[DFT-r2SCAN] SrCaMgAsSb (Cmc21): volume = 29.6 Å³ per atom
[DFT-r2SCAN] InGa2AlSb4 (C2/m): density of states within about 0.2 eV of the Fermi level = 0.479 states/eV per atom
[DFT (LDA)] LiAg2NbSe4 (P-42m) (remark: doubtful): hole mass (harmonic mean over directions) = 0.675 m_e
[DFT-r2SCAN] BaSnO3 (Cmcm): formation energy = -2.31 eV per atom
[DFT-PBEsol] Cs2PbBr2ClI (I4mm): hole mass (harmonic mean over directions) = 0.294 m_e, highest zone-centre vibration of the computed cell = 176.5 cm⁻¹
[DD-RSH-CAM] Bi3AsO4F4 (P1): theoretical smallest direct gap = 5.771 eV
[DFT-PBEsol] Cu2Ga4As2Se3S (C2): transverse speed of sound in a polycrystal = 2.542 km/s, elastic Debye temperature = 304.5 K
[mBJ] GaBP2 (P-4m2), ε_[100] = +1.6%, uniaxial: theoretical band gap = 1.34 eV
[sX-LDA] wurtzite MgTe: theoretical band gap = 3.06 eV [measured: band gap = 3.49 eV (β, wurtzite, direct)]
[DFT-PBEsol] CaPbHf2O6 (Imm2), (100) plane strained biaxially by +3%, remaining dimensions unchanged (remark: without LO-TO splitting): highest zone-center phonon frequency = 738 cm⁻¹
[DFT-HSE06] VTaO4 (F222) (remark: not the ground state; doubtful): theoretical band gap = 1.62 eV
[DFT-PBEsol] Na3PSe4 (Pmn21), cell parameters taken from Ag3PSe4: theoretical band gap = 1.23 eV